Computed values

Al2PSb in R3m, Ge substituting for Sb (site 2 of 2), 1 in 8; TASK (remark: doubtful: the moment doesn't fit the electron count, so bands are partly filled on this k-mesh); net spin moment of the cell: 0.573 μB; largest spin moment on one atom: 0.083 μB
zircon-type ZrSiO₄, As_O, 1 in 32; MS0; net spin moment of the cell: 1 μB; largest spin moment on one atom: 0.388 μB
Cd1 Cl6 Cs2 Sr1 in Fm3̄m, neutral V_Cs, 30-atom cell; PBEsol (remark: doubtful); net spin moment of the cell: 0.127 μB; largest spin moment on one atom: 0.008 μB
Al1 B2 N3 in Pm, C_N (site 4 of 6), 1 in 36; TASK; net spin moment of the cell: 0.996 μB; largest spin moment on one atom: 0.380 μB